Computed values

Within r²SCAN+rVV10, KLiNd2Mo4O16 (C2/c) is found to have a G-modulus of 28 GPa and an E of 71 GPa.

Within DFT (r2SCAN), WO3 (P21/c) is found to have a G-modulus of 48 GPa and an E of 108 GPa.

Within DFT (r2SCAN), Re6BeB2 (Pbcn) is found to have a G-modulus of 174 GPa and an E of 452 GPa.

K2Zr(BO3)2 (R-3m) was studied in DFT (r2SCAN), where its G-modulus equals 40 GPa and its E equals 104 GPa.